Simulation summary

solid Hf(C9H27Si4)(NMe2)3 (C9H27Si4 has SMILES C[Si](C)(C)[Si-]([Si](C)(C)C)[Si](C)(C)C), molecular crystal in the R3c structure, primitive cell of 2 formula units
functional: PBE0-D4//rev-vdW-DF2
remark: the same calculation in rev-vdW-DF2 missed its lab check on differences between like compounds; melting and decomposition are ignored; this method overstates metal-organics' vapor pressures, on average over tenfold
log₁₀(P_sat/Pa) at 25 °C: -1.6
log₁₀(P_sat/Pa) at 125 °C: 3.2
log₁₀(P_sat/Pa) at 175 °C: 4.8
log₁₀(P_sat/Pa) at 225 °C: 6.1
T_sub at a vapor pressure of 1 Torr: 370 K

solid W(C4H6)3 (C4H6 has SMILES C=CC=C), molecular lattice, sp. gr. P63/m, primitive-cell Z = 2, hypothetical packing borrowed from the Mo congener, ordered version of a disordered structure
functional: r2SCAN-D4//rev-vdW-DF2
remark: the same calculation in rev-vdW-DF2 missed its lab check on differences between like compounds; melting and decomposition are ignored; this method overstates metal-organics' vapor pressures, on average over tenfold
log₁₀(P_sat/Pa) at 25 °C: 0.2
log₁₀(P_sat/Pa) at 75 °C: 2.3
log₁₀(P_sat/Pa) at 125 °C: 3.8
log₁₀(P_sat/Pa) at 175 °C: 4.9
T_sub at a vapor pressure of 1 Torr: 344 K

solid C22H49N3Si3 (SMILES C[Si](C)(C)N(C(=NC1CCCCC1)N([Si](C)(C)C)[Si](C)(C)C)C1CCCCC1), molecular crystal in the P1̄ structure, primitive cell of 2 formula units
functional: PBE0-D4//rev-vdW-DF2
remark: the same calculation in rev-vdW-DF2 missed its lab check on differences between like compounds; melting and decomposition are ignored
log₁₀(P_sat/Pa) at 25 °C: -2.4
log₁₀(P_sat/Pa) at 150 °C: 3.5
log₁₀(P_sat/Pa) at 200 °C: 4.9
log₁₀(P_sat/Pa) at 250 °C: 6.1
T_sub at a vapor pressure of 1 Torr: 386 K

solid Zn4(OCH2tBu)4(Et)4, molecular crystal in the P42/n structure, primitive cell of 2 formula units
functional: PBE0-D4//rev-vdW-DF2
remark: the same calculation in rev-vdW-DF2 missed its lab check on differences between like compounds; melting and decomposition are ignored; this method overstates metal-organics' vapor pressures, on average over tenfold; a very soft mode may overstate the entropy and pressure
log₁₀(P_sat/Pa) at 25 °C: -6.5
log₁₀(P_sat/Pa) at 175 °C: 1.9
log₁₀(P_sat/Pa) at 225 °C: 3.6
log₁₀(P_sat/Pa) at 275 °C: 4.9
T_sub at a vapor pressure of 1 Torr: 454 K

solid Fe(C7H7O)2 (C7H7O has SMILES CC([O-])=C1C=CC=C1), molecular crystal, space group P21/c, 4 formula units per primitive cell
functional: r2SCAN+rVV10//rev-vdW-DF2
remark: the same calculation in rev-vdW-DF2 missed its lab check on differences between like compounds; melting and decomposition are ignored
log₁₀(P_sat/Pa) at 25 °C: -6.5
log₁₀(P_sat/Pa) at 125 °C: -0.6
log₁₀(P_sat/Pa) at 175 °C: 1.3
log₁₀(P_sat/Pa) at 225 °C: 2.9
T_sub at a vapor pressure of 1 Torr: 472 K

solid phase of W₂(O₂CCF₃)₄, molecules joined by long bonds, space group P-1, 1 formula unit per primitive cell, hypothetical packing copied from the Mo analogue
functional: r2SCAN-D4//rev-vdW-DF2
remark: the same calculation in rev-vdW-DF2 missed its lab check on differences between like compounds; melting and decomposition are ignored; this method overstates metal-organics' vapor pressures, on average over tenfold; a very soft mode may overstate the entropy and pressure
log₁₀(P_sat/Pa) at 25 °C: -5.3
log₁₀(P_sat/Pa) at 50 °C: -3.5
log₁₀(P_sat/Pa) at 100 °C: -0.5
log₁₀(P_sat/Pa) at 150 °C: 1.8
T_sub at a vapor pressure of 1 Torr: 431 K

solid Ga2(C4H7O3)2(Me)4 (C4H7O3 has SMILES COC(=O)C(C)[O-]), molecular crystal, space group P21/c, 2 formula units per primitive cell
functional: PBE0-D4//rev-vdW-DF2
remark: the same calculation in rev-vdW-DF2 missed its lab check on differences between like compounds; melting and decomposition are ignored; this method overstates metal-organics' vapor pressures, on average over tenfold
log₁₀(P_sat/Pa) at 25 °C: -2.5
log₁₀(P_sat/Pa) at 75 °C: 0.6
log₁₀(P_sat/Pa) at 125 °C: 3.0
log₁₀(P_sat/Pa) at 175 °C: 4.8
T_sub at a vapor pressure of 1 Torr: 378 K

solid Ga(MeCN)Cl3, molecular crystal, space group P21/c
functional: rev-vdW-DF2
remark: this method missed its lab check on differences between like compounds; melting and decomposition are ignored; this method overstates metal-organics' vapor pressures, on average over tenfold; this functional's sublimation energies depend on the pseudopotentials
log₁₀(P_sat/Pa) at 25 °C: -3.8
log₁₀(P_sat/Pa) at 125 °C: 0.9
log₁₀(P_sat/Pa) at 175 °C: 2.5
log₁₀(P_sat/Pa) at 225 °C: 3.7
T_sub at a vapor pressure of 1 Torr: 436 K

solid Si5H8Cl4 (SMILES Cl[SiH2][Si]([SiH2]Cl)([SiH2]Cl)[SiH2]Cl), molecular crystal, sp. gr. I4̄, Z(primitive) = 1
functional: r2SCAN-D4//rev-vdW-DF2
remark: the same calculation in rev-vdW-DF2 missed its lab check on differences between like compounds; melting and decomposition are ignored; a very soft mode may overstate the entropy and pressure
log₁₀(P_sat/Pa) at 25 °C: 3.7
log₁₀(P_sat/Pa) at 75 °C: 6.1
log₁₀(P_sat/Pa) at 125 °C: 7.8
T_sub at a vapor pressure of 1 Torr: 271 K

solid Co(tBu-amd)2, molecular crystal, space group Aea2, 2 formula units per primitive cell
functional: rev-vdW-DF2
remark: this method missed its lab check on differences between like compounds; melting and decomposition are ignored; this method overstates metal-organics' vapor pressures, on average over tenfold; a very soft mode may overstate the entropy and pressure; this functional's sublimation energies depend on the pseudopotentials
log₁₀(P_sat/Pa) at 25 °C: -1.4
log₁₀(P_sat/Pa) at 75 °C: 1.7
log₁₀(P_sat/Pa) at 125 °C: 3.9
T_sub at a vapor pressure of 1 Torr: 357 K

solid phase of ZrCl₄, chain compound of P2/c symmetry, 2 formula units per primitive unit cell
functional: PBE0-D4//rev-vdW-DF2
remark: the same calculation in rev-vdW-DF2 missed its lab check on differences between like compounds; melting and decomposition are ignored
log₁₀(P_sat/Pa) at 25 °C: -1.0
log₁₀(P_sat/Pa) at 75 °C: 1.2
log₁₀(P_sat/Pa) at 125 °C: 2.9
log₁₀(P_sat/Pa) at 175 °C: 4.2
T_sub at a vapor pressure of 1 Torr: 373 K

solid phase of SiBr₄, molecular crystal in the P21/c structure, primitive cell of 4 formula units
functional: rev-vdW-DF2
remark: this method missed its lab check on differences between like compounds; melting and decomposition are ignored; this functional's sublimation energies depend on the pseudopotentials
log₁₀(P_sat/Pa) at -50 °C: -0.4
log₁₀(P_sat/Pa) at 0 °C: 2.1
log₁₀(P_sat/Pa) at 25 °C: 3.1
log₁₀(P_sat/Pa) at 50 °C: 3.8
T_sub at a vapor pressure of 1 Torr: 273 K

solid W(C₂HF₆P)(CO)₅ (SMILES of C₂HF₆P: FC(F)(F)PC(F)(F)F), molecular crystal in the P1̄ structure, primitive cell of 2 formula units
functional: r2SCAN-D4//rev-vdW-DF2
remark: the same calculation in rev-vdW-DF2 missed its lab check on differences between like compounds; melting and decomposition are ignored; this method overstates metal-organics' vapor pressures, on average over tenfold; a very soft mode may overstate the entropy and pressure
log₁₀(P_sat/Pa) at -50 °C: -1.6
log₁₀(P_sat/Pa) at 0 °C: 2.0
log₁₀(P_sat/Pa) at 25 °C: 3.3
log₁₀(P_sat/Pa) at 50 °C: 4.5
T_sub at a vapor pressure of 1 Torr: 275 K

solid Cu3(C5HF6N2)3 (C5HF6N2 has SMILES FC(F)(F)c1cc(C(F)(F)F)[n-]n1), molecular crystal in the P1̄ structure, primitive cell of 2 formula units
functional: PBE0-D4//rev-vdW-DF2
remark: the same calculation in rev-vdW-DF2 missed its lab check on differences between like compounds; melting and decomposition are ignored; this method overstates metal-organics' vapor pressures, on average over tenfold; a very soft mode may overstate the entropy and pressure
log₁₀(P_sat/Pa) at 25 °C: -4.9
log₁₀(P_sat/Pa) at 100 °C: 0.1
log₁₀(P_sat/Pa) at 150 °C: 2.4
log₁₀(P_sat/Pa) at 200 °C: 4.2
T_sub at a vapor pressure of 1 Torr: 417 K

solid Ti(C5H5)2(CH3Se)2 (CH3Se has SMILES C[Se-]), crystal of discrete molecules, P41212, 4 f.u. per primitive cell
functional: r2SCAN-D4//rev-vdW-DF2
remark: the same calculation in rev-vdW-DF2 missed its lab check on differences between like compounds; melting and decomposition are ignored; this method overstates metal-organics' vapor pressures, on average over tenfold
log₁₀(P_sat/Pa) at 25 °C: -3.0
log₁₀(P_sat/Pa) at 150 °C: 2.5
log₁₀(P_sat/Pa) at 200 °C: 3.9
log₁₀(P_sat/Pa) at 250 °C: 4.9
T_sub at a vapor pressure of 1 Torr: 411 K

solid Cu(C4H2Cl6N3)2 (C4H2Cl6N3 has SMILES N=C(N=C([NH-])C(Cl)(Cl)Cl)C(Cl)(Cl)Cl), molecular crystal, space group P-1, 1 formula unit per primitive cell
functional: PBE0-D4//rev-vdW-DF2
remark: the same calculation in rev-vdW-DF2 missed its lab check on differences between like compounds; melting and decomposition are ignored; this method overstates metal-organics' vapor pressures, on average over tenfold; a very soft mode may overstate the entropy and pressure
log₁₀(P_sat/Pa) at 25 °C: -8.6
log₁₀(P_sat/Pa) at 200 °C: 1.6
log₁₀(P_sat/Pa) at 250 °C: 3.3
log₁₀(P_sat/Pa) at 300 °C: 4.6
T_sub at a vapor pressure of 1 Torr: 487 K

solid phase of SbF₃, molecular crystal, space group Ama2, 2 formula units per primitive cell
functional: PBE0-D4//rev-vdW-DF2
remark: the same calculation in rev-vdW-DF2 missed its lab check on differences between like compounds; melting and decomposition are ignored; the crystal's bond lengths may be wrong, to judge by measurements
log₁₀(P_sat/Pa) at 25 °C: -4.8
log₁₀(P_sat/Pa) at 150 °C: 0.8
log₁₀(P_sat/Pa) at 200 °C: 2.2
log₁₀(P_sat/Pa) at 250 °C: 3.3
T_sub at a vapor pressure of 1 Torr: 472 K

solid C4H11ClGe (SMILES [CH3][Ge]([CH3])([CH3])[CH2]Cl), molecular crystal, space group Pna21, 4 formula units per primitive cell, hypothetical packing copied from the Si analogue
functional: r2SCAN-D4//rev-vdW-DF2
remark: the same calculation in rev-vdW-DF2 missed its lab check on differences between like compounds; melting and decomposition are ignored
log₁₀(P_sat/Pa) at -100 °C: -0.5
log₁₀(P_sat/Pa) at -50 °C: 2.9
log₁₀(P_sat/Pa) at 0 °C: 5.1
log₁₀(P_sat/Pa) at 25 °C: 5.9
T_sub at a vapor pressure of 1 Torr: 209 K

solid Sn(dmae)2, molecular crystal, space group Aea2, 2 formula units per primitive cell
functional: r2SCAN+rVV10//rev-vdW-DF2
remark: the same calculation in rev-vdW-DF2 missed its lab check on differences between like compounds; melting and decomposition are ignored
log₁₀(P_sat/Pa) at 25 °C: -2.0
log₁₀(P_sat/Pa) at 50 °C: -0.7
log₁₀(P_sat/Pa) at 100 °C: 1.4
log₁₀(P_sat/Pa) at 150 °C: 3.0
T_sub at a vapor pressure of 1 Torr: 394 K

solid Al(iPr-amd)3, molecular crystal, space group R3, 1 formula unit per primitive cell, hypothetical packing copied from the In analogue, an ordered model of a disordered crystal
functional: rev-vdW-DF2
remark: this method missed its lab check on differences between like compounds; melting and decomposition are ignored; this method overstates metal-organics' vapor pressures, on average over tenfold; this functional's sublimation energies depend on the pseudopotentials
log₁₀(P_sat/Pa) at 25 °C: -6.5
log₁₀(P_sat/Pa) at 125 °C: -0.2
log₁₀(P_sat/Pa) at 175 °C: 1.9
log₁₀(P_sat/Pa) at 225 °C: 3.5
T_sub at a vapor pressure of 1 Torr: 455 K

solid In2(C2H7N2)2(Me)4 (C2H7N2 has SMILES CN(C)[NH-]), molecular lattice, sp. gr. P1̄, primitive-cell Z = 1, hypothetical packing borrowed from the Ga congener
functional: r2SCAN+rVV10//rev-vdW-DF2
remark: the same calculation in rev-vdW-DF2 missed its lab check on differences between like compounds; melting and decomposition are ignored; the real compound may be bridged, and far less volatile
log₁₀(P_sat/Pa) at 0 °C: -2.6
log₁₀(P_sat/Pa) at 25 °C: -0.9
log₁₀(P_sat/Pa) at 50 °C: 0.5
log₁₀(P_sat/Pa) at 100 °C: 2.7
T_sub at a vapor pressure of 1 Torr: 358 K

solid phase of Ta₂Cl₁₀, molecular crystal in the C2/m structure, primitive cell of 3 formula units
functional: r2SCAN-D4//rev-vdW-DF2
remark: the same calculation in rev-vdW-DF2 missed its lab check on differences between like compounds; melting and decomposition are ignored
log₁₀(P_sat/Pa) at 25 °C: 3.1
log₁₀(P_sat/Pa) at 75 °C: 4.8
log₁₀(P_sat/Pa) at 125 °C: 6.1
T_sub at a vapor pressure of 1 Torr: 275 K

solid Si2H6O (SMILES [SiH3]O[SiH3]), molecular crystal, space group P212121, 4 formula units per primitive cell
functional: rev-vdW-DF2
remark: this method missed its lab check on differences between like compounds; melting and decomposition are ignored; this functional's sublimation energies depend on the pseudopotentials
log₁₀(P_sat/Pa) at -150 °C: -3.6
log₁₀(P_sat/Pa) at -100 °C: 1.7
log₁₀(P_sat/Pa) at -50 °C: 4.5
log₁₀(P_sat/Pa) at 25 °C: 7.0
T_sub at a vapor pressure of 1 Torr: 179 K

solid C6H20N4Si (SMILES CN(C)N[Si](C)(C)NN(C)C), molecular crystal, space group P-1, 2 formula units per primitive cell
functional: r2SCAN+rVV10//rev-vdW-DF2
remark: the same calculation in rev-vdW-DF2 missed its lab check on differences between like compounds; melting and decomposition are ignored; a very soft mode may overstate the entropy and pressure
log₁₀(P_sat/Pa) at -25 °C: -1.1
log₁₀(P_sat/Pa) at 25 °C: 2.1
log₁₀(P_sat/Pa) at 75 °C: 4.4
T_sub at a vapor pressure of 1 Torr: 299 K

solid Ru(C6H8)(C6H6) (C6H8 has SMILES C1=CCCC=C1), crystal of discrete molecules, P212121, 4 f.u. per primitive cell
functional: r2SCAN+rVV10//rev-vdW-DF2
remark: the same calculation in rev-vdW-DF2 missed its lab check on differences between like compounds; melting and decomposition are ignored; a very soft mode may overstate the entropy and pressure
log₁₀(P_sat/Pa) at 25 °C: -1.9
log₁₀(P_sat/Pa) at 50 °C: -0.5
log₁₀(P_sat/Pa) at 100 °C: 1.7
log₁₀(P_sat/Pa) at 150 °C: 3.3
T_sub at a vapor pressure of 1 Torr: 386 K

solid Ga(C7H13N2)(Me)2 (C7H13N2 has SMILES CN=C(C)C=C(C)[N-]C), molecular crystal, space group Pmmn, 2 formula units per primitive cell, hypothetical packing copied from the Al analogue
functional: PBE0-D4//rev-vdW-DF2
remark: the same calculation in rev-vdW-DF2 missed its lab check on differences between like compounds; melting and decomposition are ignored; this method overstates metal-organics' vapor pressures, on average over tenfold
log₁₀(P_sat/Pa) at 25 °C: 0.4
log₁₀(P_sat/Pa) at 75 °C: 2.6
log₁₀(P_sat/Pa) at 125 °C: 4.3
T_sub at a vapor pressure of 1 Torr: 335 K

solid phase of HfCl₄, chain compound of P2/c symmetry, 2 formula units per primitive unit cell
functional: rev-vdW-DF2
remark: this method missed its lab check on differences between like compounds; melting and decomposition are ignored; this functional's sublimation energies depend on the pseudopotentials
log₁₀(P_sat/Pa) at 25 °C: -2.0
log₁₀(P_sat/Pa) at 75 °C: 0.4
log₁₀(P_sat/Pa) at 125 °C: 2.2
log₁₀(P_sat/Pa) at 175 °C: 3.6
T_sub at a vapor pressure of 1 Torr: 396 K

solid SbCl5, molecular crystal, space group C2221
functional: rev-vdW-DF2
remark: this method missed its lab check on differences between like compounds; melting and decomposition are ignored; this functional's sublimation energies depend on the pseudopotentials
log₁₀(P_sat/Pa) at -50 °C: -0.7
log₁₀(P_sat/Pa) at 0 °C: 1.7
log₁₀(P_sat/Pa) at 25 °C: 2.7
log₁₀(P_sat/Pa) at 50 °C: 3.4
T_sub at a vapor pressure of 1 Torr: 283 K

solid phase of BiCl₃, molecular crystal, space group Pnma
functional: r2SCAN+rVV10//rev-vdW-DF2
remark: the same calculation in rev-vdW-DF2 missed its lab check on differences between like compounds; melting and decomposition are ignored; the crystal's bond lengths may be wrong, to judge by measurements; the molecule's bonding changes as it leaves the crystal
log₁₀(P_sat/Pa) at 25 °C: -7.3
log₁₀(P_sat/Pa) at 175 °C: 0.1
log₁₀(P_sat/Pa) at 225 °C: 1.5
log₁₀(P_sat/Pa) at 275 °C: 2.7
T_sub at a vapor pressure of 1 Torr: 524 K

solid Ti(C5H5)(NMe2)2Cl, molecular crystal, space group P21/c, 4 formula units per primitive cell
functional: r2SCAN-D4//rev-vdW-DF2
remark: the same calculation in rev-vdW-DF2 missed its lab check on differences between like compounds; melting and decomposition are ignored; this method overstates metal-organics' vapor pressures, on average over tenfold
log₁₀(P_sat/Pa) at 25 °C: 1.3
log₁₀(P_sat/Pa) at 75 °C: 3.4
log₁₀(P_sat/Pa) at 125 °C: 5.0
T_sub at a vapor pressure of 1 Torr: 315 K

solid phase of BBr₃, molecular crystal in the P63/m structure, primitive cell of 2 formula units
functional: r2SCAN-D4//rev-vdW-DF2
remark: the same calculation in rev-vdW-DF2 missed its lab check on differences between like compounds; melting and decomposition are ignored; the crystal's vibrations may need more k-points
log₁₀(P_sat/Pa) at -100 °C: 1.0
log₁₀(P_sat/Pa) at -50 °C: 3.7
log₁₀(P_sat/Pa) at 0 °C: 5.4
log₁₀(P_sat/Pa) at 25 °C: 6.0
T_sub at a vapor pressure of 1 Torr: 191 K

solid Mo2O2Cl8, molecular crystal, space group P-1, 1 formula unit per primitive cell
functional: rev-vdW-DF2
remark: this method missed its lab check on differences between like compounds; melting and decomposition are ignored; this functional's sublimation energies depend on the pseudopotentials
log₁₀(P_sat/Pa) at -25 °C: -0.1
log₁₀(P_sat/Pa) at 25 °C: 2.4
log₁₀(P_sat/Pa) at 75 °C: 4.2
T_sub at a vapor pressure of 1 Torr: 292 K